formula; symmetry; functional; energy above hull (E_hull) [meV atom⁻¹]; E_coh per atom [eV/atom]; mass density [g/cm³]; formation energy E_f calculated with spin–orbit coupling (SOC) [eV/atom]
Cl₂Cu₂IRb; #11; r2SCAN+rVV10; 0.0; 3.25; 4.42; -1.049